Hf5Si3 [P63/mcm] was studied in DFT-r2SCAN, where its elastic stiffness C11 equals 293 GPa, its elastic stiffness C12 equals 110 GPa, its elastic stiffness C13 equals 60.6 GPa, its elastic stiffness C33 equals 284 GPa and its elastic stiffness C44 equals 87.6 GPa.

Within r2SCAN+rVV10, Cs4CdP2 [R-3m] is found to have a closest Cd–P contact distance of 2.39 Å and a closest Cs–P contact distance of 3.48 Å.

C9H5N3S [P-1] was studied in r2SCAN+rVV10, where its energy above the convex hull equals 299 meV/atom, its atomization energy per atom equals 5.33 eV per atom and its mass per unit volume equals 1.61 g/cm³.

MgNiP [P4/nmm] was studied in DFT-r2SCAN, where its bulk modulus B equals 116 GPa.